slab model of the monoclinic HfO2 (010) surface (P21/c, free-standing, 6 cation layers), with 1 HF taken up on each face per 26 Å² cell by one-shot HSE06 on r2SCAN+rVV10 orbitals and geometries (remark: not checked against measurements; sensitive to the arrangement of H; the k-mesh can miss a band edge) → ionisation energy (mean of both faces) 8.65 eV, electron affinity (mean of both faces) 2.67 eV, computed band gap (counting any surface states) 5.98 eV
slab model of the monoclinic ZrO2 (111) surface (P21/c, free-standing, 5 cation layers), with 1 × (O replaced by 2 F) on each face per 49 Å² cell by one-shot HSE06 on r2SCAN+rVV10 orbitals and geometries (remark: this method missed its lab check; the k-mesh can miss a band edge) → ionisation energy (from the bulk band edge, mean of both faces) 8.65 eV
a free-standing (101) film of 5 cation layers cut from tetragonal (P42/nmc) Hf0.5Zr0.5O2, indexed on a 3.6 × 3.6 × 5.2 Å cell, Hf and Zr in alternate planes, at +3% biaxial strain, bare by one-shot HSE06 on r2SCAN+rVV10 orbitals and geometries (remark: this method missed its lab check; it may have no barrier to the lower form; only metastable; the k-mesh can miss a band edge) → ionisation energy (from the bulk band edge, polarization's positive face) 8.06 eV, ionisation energy (from the bulk band edge, polarization's negative face) 8.17 eV